formula	space group	method	surface energy [J/m2]
HfMn$_{7}$Co$_{16}$Si$_{8}$ (110) surface	No. 225	r2SCAN meta-GGA	2.35